compound & symmetry & system & theory & remark & interatomic distance d_Si–O from the defect Si, averaged over 4 adjacent O atoms [Å] & total spin magnetic moment [μ_B] \\
\hline
hexagonal La2O3 & P-3m1 & Si on La's site next to interstitial O, charge -1, at a 4-fold site of O, C1 but nearly Cs symmetry & DFT-r2SCAN & the structure may be metastable in r2SCAN & 1.662 & 0 \\